Calculated properties

OH-containing amorphous SiO₂ (OH/Si molar ratio 1/6, cell composition Si₃₆O₇₅H₆), reaction Si-O + HF → Si-F + H-O of one molecule with one Si-O bond, mean over 3 typical bonds by r²SCAN on r²SCAN+rVV10 geometries (remark: the same calculation in r2SCAN+rVV10 missed its lab check on reaction energies; the glass is a bond-switching model; at some sites the attacked bond doesn't fully break) → reaction energy (from the free gas and the empty glass, negative if favourable) 0.13 eV